Calculated properties

compound; symmetry; method; result
Sr2AgUS5; Cmc2_1, no. 36; r2SCAN+rVV10 shifted to the HSE06 gap; "refractive index at 589 nm (along a) 2.84; refractive index at 589 nm (along b) 3.02; refractive index at 589 nm (along c) 2.62"
NbCo6Ga5; Cmmm, no. 65; DFT-r2SCAN; "plasma frequency 3.46 eV; rms Fermi velocity 4.17 ×10⁵ m/s; resistivity times mean free path 17.8 ×10⁻¹⁶ Ω m²; lowest plasma frequency 1.70 eV; highest plasma frequency 4.49 eV; resistivity times mean free path along best axis 10.9 ×10⁻¹⁶ Ω m²"
ThReCl; P-3m1, no. 164; r2SCAN+rVV10; "nearest neighbours (Re–Re) 2.48 Å; nearest neighbours (Th–Cl) 3.00 Å"
Ba5PdAu4; P4/mmm, no. 123; DFT-r2SCAN; "states at the Fermi level per eV per atom of its element (Ba 5d) 0.96; states at the Fermi level per eV per atom of its element (Pd 4d) 0.11; states at the Fermi level per eV per atom of its element (Au 5d) 0.051"
YVN2; P63/mmc; DFT-r2SCAN; "electron density of states mass 3.0 m_e; effective density of conduction states at 300 K 1.3e+20 per cm³; distance to the next conduction band of its spin 0.00 eV; hole mass 0.65 m_e; hole density of states mass 0.88 m_e; effective density of valence states at 300 K 2.1e+19 per cm³"
CaGeO3; C2/c, no. 15; r2SCAN shifted to the HSE06 gap; "refractive index at long wavelengths 1.71; electronic permittivity 2.93; refractive index at 589 nm 1.73; birefringence at long wavelengths 0.095; birefringence at 589 nm 0.101; Abbe number 48"
LiBaCoF6; P2_1/c, no. 14; r2SCAN+U; distance to the next valence band of its spin 0.00 eV
C15H17N3O4; P-1; r2SCAN+rVV10; "energy above hull 193 meV/atom; cohesive energy 4.90 eV/atom; density 1.43 g/cm³"
La2ScPt4Al3; P-4m2; DFT-r2SCAN; states at the Fermi level 0.64 per eV per atom
Pd9AuAl2; P4/mmm; DFT-r2SCAN; "mean Bader basin volume (Pd) 16.3 Å³; mean Bader basin volume (Au) 17.3 Å³; mean Bader basin volume (Al) 7.1 Å³"
CoNiRh14; Amm2, no. 38; DFT-r2SCAN; "mean Bader basin volume (Co) 10.3 Å³; mean Bader basin volume (Ni) 10.7 Å³; mean Bader basin volume (Rh) 13.9 Å³"
ScMn2SiC; Cmcm, no. 63; DFT-r2SCAN; "states at the Fermi level per eV per atom of its element (Sc 3d) 0.37; states at the Fermi level per eV per atom of its element (Mn 3d) 0.65; states at the Fermi level per eV per atom of its element (Si 3p) 0.10; states at the Fermi level per eV per atom of its element (C 2p) 0.12"
Y2Te3; Fddd; r2SCAN shifted to the HSE06 gap + spin-orbit coupling; "computed onset above band gap 1.03 eV; onset of direct absorption at 10 per μm 2.17 eV; direct absorption at 589 nm 6.4 per μm; efficiency of an ideal solar cell 0.5 μm thick by direct absorption 9.7 %"
Cs2CdSnCl6; Fm-3m, no. 225; r2SCAN+rVV10; highest NQR line (Cl) 10.6 MHz
Na2CrTi2S6; C2/m, no. 12; DFT-r2SCAN; "energy above hull 8 meV/atom; cohesive energy 4.44 eV/atom; density 2.98 g/cm³"
GdO(NO3); Aem2, no. 39; r2SCAN+rVV10; "electrons per atom (filled shells, Gd 5d) 1.2; band centre from the valence band top (filled shells, Gd 5d) -2.58 eV; electrons per atom (filled shells, Gd 4f) 7.1; band centre from the valence band top (filled shells, Gd 4f) -2.28 eV; electrons per atom (filled shells, N 2p) 1.8; band centre from the valence band top (filled shells, N 2p) -8.12 eV"